First-principles data

HSE predicts that cubic BaSrScSbO₆ (space group No. 216) (remark: doubtful: it includes the strain energy of another functional's geometry) has a mixing energy relative to Ba₂ScSbO₆ and Sr₂ScSbO₆ in the Fm-3m structure of 4.664 meV per atom.